V₇Rh [I4/mmm] (-1% (001) biaxial strain) was studied in LAK, where its theoretical electronic band gap equals 0.00 eV.
RbV₂S₂O [P4/mmm] (in the unit cell of CsV₂S₂O) was studied in GGA-PBEsol, where its DOS within ~0.4 eV of E_F equals 0.344 states/eV per atom, its Voigt–Reuss–Hill shear modulus equals 34.76 GPa, its VRH Young's modulus equals 85.77 GPa, its largest atomic spin magnetic moment equals 1.341 μ_B, its ν (Hill average) equals 0.234 and its polycrystalline longitudinal elastic wave velocity v_l equals 5.020 km/s.
Bi₃InSe₆ [R3̄m] (R3̄m ordering, 0% unlike pairs) was studied in optPBE-vdW (remark: doubtful: the cell's symmetry or starting geometry may have kept it from a lower structure), where its DOS within ~0.4 eV of E_F equals 0.117 states/eV per atom.
NaCuMnSe₂ [Cm] (-0.8% (001) biaxial strain) was studied in GGA-PBEsol, where its net spin moment equals 0.00 μ_B/atom.